Calculated properties

1. La₂PtGe₃ in Pmm2, no. 25, potassium replacing lanthanum (next to 8 Ge and 4 Pt), 1-in-8 replacement: SevenNet-0 (machine-learned potential) substitution energy 2.18 eV
2. V₄CrFe₃ in P4/mmm, no. 123, neutral antisite chromium on the vanadium sublattice (8-fold site), relative to the pure elements, supercell of 32 atoms: SevenNet-0 (machine-learned potential) defect formation energy 0.29 eV
3. In₃AlP₃Sb in Pm, no. 6: r²SCAN+D4 calculated widest gap near the Fermi level 0.278 eV, calculated gap between filled and empty levels 0.278 eV
4. YZrSb in I4/mmm, neutral Y vacancy, 30-atom cell, from the pure elements: r²SCAN+SOC (remark: doubtful: it includes the strain energy of another functional's geometry) defect formation energy 2.72 eV
5. HgZnSSe in Pm, (010) surface, 14.1 Å film: hybrid DFT (HSE06) calculated smallest direct gap 1.781 eV
6. CsH in P-6m2, no. 187, neutral hydrogen vacancy defect, Cs-rich limit, 36-atom supercell: DFT (r2SCAN) defect formation energy 0.37 eV
7. Tl₂Pb₂Se₃ in C2/m, no. 12, (1 1 0) surface plane, film thickness 8.2 Å: DFT (r2SCAN) electron affinity 3.30 eV
8. NbNi₂Al in P6₃/mmc, no. 194, cadmium replacing aluminum, 1-in-8 replacement: r²SCAN+SOC substitution energy 1.98 eV
9. KCaBr3 in R-3, neutral Br vacancy, 30-atom cell: hybrid DFT (HSE06) calculated widest gap near the Fermi level 4.022 eV, calculated gap between filled and empty levels 0.777 eV, net spin moment of the cell 1 μB, largest spin moment on one atom 0.044 μB
10. In₂PSb in Amm2, no. 38: hybrid DFT (HSE06) (remark: doubtful: it includes the strain energy of another functional's geometry) energy of formation 0.05 eV per atom
11. Nb2CuSi2 in Immm, (100) surface, 7.3 Å film: vdW-DF3-opt1 calculated band gap 0.00 eV
12. Nb₅BGe₃ in P6₃/mcm, no. 193: r²SCAN-L density of states within about 0.4 eV of the Fermi level 0.495 states/eV per atom